First-principles data

[HSE06] BaHfGe3O9 [P-6c2, #188]: computed band gap = 5.50 eV
[HSE06] BiNb3O9 [P21/m, #11]: computed band gap = 3.42 eV
[HSE06] MoN2 (molybdenum dinitride) [P-6m2, #187]: computed band gap = 1.25 eV
[r2SCAN] YHf2Au7 [P4/mmm, #123]: computed band gap = 0.00 eV
[HSE06] Rb3GdSc2O6 [C2/m, #12]: computed band gap = 4.73 eV
[HSE06] YV3O6 [C2/m, #12]: computed band gap = 2.47 eV
[HSE06] Ba3PO2N2H [Pnma, #62]: computed band gap = 3.53 eV
[r2SCAN] RbNbO3 (rubidium niobate) [P2/c, #13]: computed band gap = 4.04 eV